r²SCAN gives Ti$_5$GaSb$_2$ (I4/mcm, tetragonal) a volume per atom of 17.6 Å³/atom. G0W0@r2SCAN (with r2SCAN's spin-orbit coupling added) gives TlCaBr2Cl (Amm2) a smallest direct bandgap in single-shot GW (G₀W₀) with spin–orbit effects of 6.29 eV and a calculated offset of the smallest direct gap above the band gap in G0W0 with SOC of 0.21 eV. r2SCAN+D4 gives CdIBr (Pmmn, orthorhombic) an E$_f$ of -0.84 eV/atom. r²SCAN gives Hg$_6$In$_4$Ga (P4/mmm, tetragonal) an E$_f$ of 0.04 eV/atom. r2SCAN, of the electrons alone gives PbI$_2$ (Fm$\bar{3}$m, cubic) an optical anisotropy Δn of 0.000 and a refr. index of 2.575. When PbI2 (P-3m1) is measured, the refractive index is 2.7. r²SCAN predicts that Rb2CaHfO4 (P2/c) (remark: without LO-TO splitting) has a top zone-centre optical mode of 602 cm⁻¹. r2SCAN, static, by perturbation theory gives alpha-BeSO$_4$ a powder-averaged static SHG coefficient of 0.57 pm/V and a static SHG d$_{max}$ (parallel polarizations) of 0.77 pm/V. GGA-PBEsol gives perovskite Sc$_3$AlN (wavelength: 555, thickness: 200) a red–green coordinate a* of -3, a CIE b* of 5, a chroma C* of 6, a total solar absorptance of a smooth, flat surface of 51 %, a luminous transmittance in daylight (200 nm film) of 0.0 % and a hyperbolic bandwidth of 0.00 eV. r2SCAN+rVV10 predicts that Th3Pd4 (R-3) has an E$_f$ of -0.81 eV/atom. phonons alone in PBEsol, at 300 K predicts that MAX-phase Ti$_2$GaC has an electron λ$_{mfp}$(300 K) of 12.5 nm. r²SCAN gives orthorhombic perovskite KCdF$_3$ a ρ of 4.28 g/cm³, an E$_{hull}$ (compound itself excluded from the hull) of -19 meV per atom and a cohesive energy of 3.62 eV/atom. HSE06, of the electrons alone, at long wavelengths predicts that low-temperature orthorhombic NaCN (Pmmn, orthorhombic) has an optical anisotropy Δn of 0.125 and a refr. index of 1.463. Experimentally, NaCN (Fm-3m) has a refractive index of 1.45 (at 590 nm). HSE predicts that KBC$_4$N$_4$ (I4$_1$/a, tetragonal) has a calculated E$_g$ of 7.85 eV. r²SCAN predicts that LiBiS$_2$ (R$\bar{3}$m, rhombohedral) has an electron density-of-states effective mass of 0.76 m₀, an effective electron mass m$_n$* in the direction of lowest mass of 0.22 m₀, an electron effective mass in the heaviest direction of 17.36 m₀, an energy separation to the next conduction band at the CBM of 1.24 eV, a m*$_{DOS}$,h of 1.82 m₀ and a m$_h$* along the lightest direction of 0.64 m₀. r²SCAN gives Ni$_2$PdAl$_2$ (I4/mmm, tetragonal) a √⟨v_F²⟩ of 6.23 10⁵ m/s. GGA-PBEsol gives Na$_3$H(OH)$_2$ (Imm2, orthorhombic) an E$_f$ of -1.04 eV/atom. r²SCAN gives Hg2O2·H2O (P21) (element: O) a mean O 1s core-level shift due to screening of 1.56 eV. GGA-PBEsol gives LuRh3B2 (P6/mmm) a charge-current spin polarization P$_j$ (majority spin positive) of 0.0 % and a ratio of the highest to the intermediate plasma energy ħω_p of 2.8. r2SCAN, of the electrons alone, at long wavelengths gives CaMg$_2$GaN$_3$ (Cm, monoclinic) a refr. index of 2.307 and an optical anisotropy Δn of 0.105. GGA-PBEsol gives LiPb3 (Pm-3m) an Allen–Dynes log-average phonon frequency (SOC included) of 5.4 meV, a London penetration depth λ$_L$ in the clean limit, including SOC of 52 nm, a ξ$_{clean}$ (incl. spin-orbit coupling) of 68 nm, a spread of SC gap Δ(k) over the FS (w/ SOC) of 13 % and a product λ⟨ω²⟩ of EPC constant and mean square phonon frequency (SOC included) of 83 meV². r2SCAN+D4 gives Nb2PtSe6 (C2/m) a ρ of 7.02 g/cm³, an E$_{hull}$ (compound itself excluded from the hull) of 5 meV per atom and a D(E$_F$) of 0.17 per eV per atom. r2SCAN+rVV10 gives La$_2$Al$_2$Cl (R$\bar{3}$m, rhombohedral) a magnetic moment of 0.00 μB per atom. r²SCAN gives Na$_4$SnO$_3$ (Cc, monoclinic) a total (electronic + ionic) dielectric constant of 7.8. HSE predicts that Rb$_2$LiBiF$_6$ (P4/mmm, tetragonal) (remark: without LO-TO splitting) has a top zone-centre optical mode of 433 cm⁻¹. r²SCAN predicts that L12 ZrIr3 (Pm-3m) has a plasma energy ħω_p (r2SCAN) of 6.27 eV, a ρ(300 K) for 8 nm × 8 nm wire from r2SCAN of 20.3 μΩ·cm, a phonon contribution to the resistivity at 77 K (Ziman formula, r2SCAN meta-GGA) of 1.48 μΩ·cm, a temperature coefficient of the phonon-limited resistivity at 300 K in r2SCAN of 0.36 % per K, a τ$_{Drude}$ (300 K, r2SCAN) of 13.3 fs and a ρ$_{max}$/ρ$_{min}$ over crystal directions in r2SCAN of 1. PBEsol, quasi-harmonic to first order predicts that CuZn3 (Pnma) has a PBEsol coefficient of linear thermal expansion (CLTE) at 300 K, averaged over the three axes of 20.7 10⁻⁶/K, a Grüneisen γ (PBEsol, 300 K) of 2.22 and an isochoric thermal pressure coefficient at 300 K calculated with the PBEsol functional of 6.79 MPa/K. HSE predicts that stannite CuZn2GaSe4 (I-42m) has a calculated E$_g$ (direct) of 1.76 eV and a ρ of 5.31 g/cm³. HSE predicts that KNa$_5$H$_4$F$_2$ (P$\bar{3}$m1, trigonal) has a calculated E$_g$ (direct) of 5.36 eV. r²SCAN predicts that Ca$_3$In$_2$N$_4$ (C2/m, monoclinic) has an electronic contribution to the dielectric constant from r2SCAN of 6.64. r²SCAN gives Li$_3$Pt$_4$Al (P$\bar{6}$m2, hexagonal) a ρ of 12.20 g/cm³, an E$_{hull}$ (compound itself excluded from the hull) of 192 meV per atom, a cohesive energy of 4.51 eV/atom and a D(E$_F$) of 0.43 per eV per atom. r2SCAN+rVV10 predicts that rock-salt CaTe (Fm$\bar{3}$m, cubic) has a calculated E$_g$ (direct) of 3.01 eV. HSE gives Li$_3$AgS$_2$ (Ibam, orthorhombic) a volume per atom of 17.3 Å³/atom.